With DD-PBE0 on HSE06 geometries, we obtain for Hf on Si's site next to Zr on Si's site in alpha-quartz SiO2 (P3221) (charge -1, spin 1/2, about C1 symmetry, nucleus: Hf with 4 O at 1.92 to 1.95 Å, part of the defect, 3.06 Å from the atom with the most spin) (remark: a lower, rearranged state exists) a net spin on the atom (in its Voronoi cell) of 0.217 electrons. Calculations on F on O's site next to Y on Hf's site in HfO2 (Pca21) (charge -1, spin 1/2, on the O site with 3 Hf at a mean 2.10 Å, about C1 symmetry, nucleus: Hf with 7 O at 2.06 to 2.22 Å, 3.38 Å from the atom with the most spin) with DFT-HSE06 (remark: this charge is never the stable one; the electron may be partly the host's own) yield a net spin on the atom (in its Voronoi cell) of 0.019 electrons, a net s spin on the atom (in its PAW sphere) of 0.001 electrons, a net p spin on the atom (in its PAW sphere) of 0.001 electrons and a net d spin on the atom (in its PAW sphere) of 0.018 electrons. With PBEsol on HSE06 geometries, we obtain for F on O's site next to P on Si's site in ZrSiO4 (I41/amd) (charge -1, spin 1/2, about C1 symmetry, nucleus: Zr with 7 O at 2.14 to 2.33 Å and 1 F at 2.18 Å, with the most spin) (remark: this charge is never the stable one) a net spin on the atom (in its Voronoi cell) of 0.302 electrons. Calculations on Li on C's site in C (Fd-3m) (charge 0, spin 3/2, about C3v symmetry, nucleus: C with 4 C at 1.53 to 1.55 Å, 2.33 Å from the atom with the most spin, mean of 3 alike) with r2SCAN on HSE06 geometries yield a net spin on the atom (in its Voronoi cell) of 0.046 electrons. With PBEsol on HSE06 geometries, we obtain for interstitial Cu in diamond cubic Si (Fd-3m) (charge 0, spin 1/2, about Td symmetry, nucleus: Cu with 10 Si at 2.42 to 2.76 Å, part of the defect and with the most spin) (remark: probably depends on the cell's size) a net spin on the atom (in its Voronoi cell) of 0.092 electrons. With DFT-HSE06, we obtain for the oxygen vacancy adjacent to a silicon antisite on the hafnium site in hafnium silicate (I4_1/amd, No. 141) (charge +1, spin 1/2, about Cs symmetry, nucleus: Si with 5 O at 1.69 to 1.98 Å and 1 Si at 2.54 Å, part of the defect, 4.28 Å from the atom with the most spin) (remark: this charge is never the stable one) a net spin on the atom (in its Voronoi cell) of 0.008 electrons. With r2SCAN on HSE06 geometries, we obtain for a cobalt-for-hafnium substitution in ordered Hf0.5Zr0.5O2 (Pc, No. 7) (polar orthorhombic phase, Hf and Zr in alternate (001) planes, charge -2, spin 3/2, about C1 symmetry, nucleus: Zr with 7 O at 1.98 to 2.29 Å, 3.6 Å from the atom with the most spin) a net spin on the atom (in its Voronoi cell) of 0.005 electrons. With PBEsol on HSE06 geometries, we obtain for S on Si's site in 4H-SiC (P63mc) (4H polytype, charge -1, spin 1/2, on the quasi-cubic site of Si, about Cs symmetry, nucleus: C with 1 S at 1.87 Å and 3 Si at 1.88 Å, 3.27 Å from the atom with the most spin) a net spin on the atom (in its Voronoi cell) of 0.108 electrons. Calculations on Au on Ge's site in diamond-cubic Ge (Fd-3m) (at the measured lattice, charge 0, spin 1/2, about Cs symmetry, nucleus: Ge with 4 Ge at 2.45 Å, 4.0 Å from the atom with the most spin, mean of 2 alike) with DD-PBE0 on HSE06 geometries (remark: sensitive to the k-mesh) yield a net spin on the atom (in its Voronoi cell) of 0.032 electrons. With DD-PBE0 on HSE06 geometries, we obtain for a scandium-for-silicon substitution in beta-silicon nitride (charge 0, spin 1/2, about Cs symmetry, nucleus: Si with 4 N at 1.66 to 1.77 Å, 3.61 Å from the atom with the most spin, mean of 2 alike) a net spin on the atom (in its Voronoi cell) of 0.000 electrons. With PBEsol on HSE06 geometries, we obtain for the phosphorus vacancy adjacent to a magnesium-for-gallium substitution in gallium phosphide (charge -1, spin 1/2, about Cs symmetry, nucleus: Ga with 4 P at 2.35 to 2.36 Å, 3.95 Å from the atom with the most spin, mean of 2 alike) a net spin on the atom (in its Voronoi cell) of 0.025 electrons. Calculations on an iron-for-silicon substitution in zinc blende Si0.5Ge0.5 (an ordered alloy, charge -1, spin 5/2, about Td symmetry, nucleus: Ge with 4 Si at 2.39 to 2.40 Å, 6.06 Å from the atom with the most spin, mean of 12 alike) with DFT-HSE06 (remark: the ground state is unsure) yield a net spin on the atom (in its Voronoi cell) of 0.016 electrons, a net s spin on the atom (in its PAW sphere) of 0.002 electrons, a net p spin on the atom (in its PAW sphere) of 0.008 electrons and a net d spin on the atom (in its PAW sphere) of 0.001 electrons. Calculations on an interstitial hydrogen atom adjacent to an interstitial hydrogen atom in cubic yttria (charge -1, spin 1/2, about C3 symmetry, nucleus: Y with 6 O at 2.26 to 2.32 Å and 1 H at 2.46 Å, 2.46 Å from the atom with the most spin, mean of 3 alike) with r2SCAN on HSE06 geometries (remark: this charge is never the stable one) yield a net spin on the atom (in its Voronoi cell) of -0.004 electrons. With DFT-HSE06, we obtain for an yttrium-for-tin substitution in tetragonal rutile tin dioxide (charge 0, spin 1/2, about Cs symmetry, nucleus: Sn with 6 O at 2.06 to 2.08 Å, 3.63 Å from the atom with the most spin) a net spin on the atom (in its Voronoi cell) of 0.000 electrons. With r2SCAN on HSE06 geometries, we obtain for a zirconium-for-aluminum substitution adjacent to an yttrium-for-aluminum substitution in alpha-aluminum oxide (charge -1, spin 1, about C1 symmetry, nucleus: Zr with 6 O at 2.09 to 2.22 Å, part of the defect and with the most spin) a net spin on the atom (in its Voronoi cell) of 1.076 electrons. Calculations on a calcium-for-gallium substitution in gallium nitride (charge +1, spin 1, about Cs symmetry, nucleus: Ca with 4 N at 2.19 to 2.26 Å, part of the defect, 2.26 Å from the atom with the most spin) with DD-PBE0 on HSE06 geometries yield a net spin on the atom (in its Voronoi cell) of 0.082 electrons. With PBEsol on HSE06 geometries, we obtain for an oxygen-for-phosphorus substitution adjacent to an oxygen-for-phosphorus substitution in indium phosphide (charge +1, spin 1/2, about Cs symmetry, nucleus: P with 4 In at 2.56 to 2.63 Å, 4.46 Å from the atom with the most spin, mean of 2 alike) (remark: this charge is never the stable one) a net spin on the atom (in its Voronoi cell) of 0.019 electrons. Calculations on an interstitial hydrogen atom adjacent to a lanthanum-for-zirconium substitution in monoclinic zirconium dioxide (P2_1/c, No. 14) (charge +1, spin 1/2, about C1 symmetry, nucleus: La with 7 O at 2.29 to 2.45 Å and 1 H at 2.86 Å, part of the defect, 2.35 Å from the atom with the most spin) with PBEsol on HSE06 geometries (remark: a lower, rearranged state exists) yield a net spin on the atom (in its Voronoi cell) of 0.029 electrons. With r2SCAN on HSE06 geometries, we obtain for vanadium (V, which isn't a vacancy) on Ti's site in tetragonal SrTiO3 (I4/mcm) (charge 0, spin 1/2, about C1 symmetry, nucleus: V with 6 O at 1.75 to 2.02 Å, part of the defect and with the most spin) (remark: some of the distortion may be the host's own) a net spin on the atom (in its Voronoi cell) of 0.880 electrons. Calculations on a sulfur-for-nitrogen substitution adjacent to a magnesium-for-aluminum substitution in aluminum nitride (charge +1, spin 1/2, about Cs symmetry, nucleus: Al with 4 N at 1.87 to 1.90 Å, 1.9 Å from the atom with the most spin, mean of 2 alike) with DD-PBE0 on HSE06 geometries yield a net spin on the atom (in its Voronoi cell) of -0.004 electrons. Calculations on a technetium-for-indium substitution in c-indium(III) oxide (charge +3, spin 1/2, on the In site with 6 O at a mean 2.19 Å, about C2 symmetry, nucleus: Tc with 6 O at 1.78 to 2.18 Å, part of the defect and with the most spin) with PBEsol on HSE06 geometries yield a net spin on the atom (in its Voronoi cell) of 0.683 electrons. With r2SCAN on HSE06 geometries, we obtain for an yttrium-for-lanthanum substitution in A-lanthana (charge -1, spin 1/2, about Cs symmetry, nucleus: La with 7 O at 2.35 to 2.83 Å, 3.83 Å from the atom with the most spin, mean of 2 alike) (remark: the defect's images may have set the spin's place) a net spin on the atom (in its Voronoi cell) of 0.071 electrons.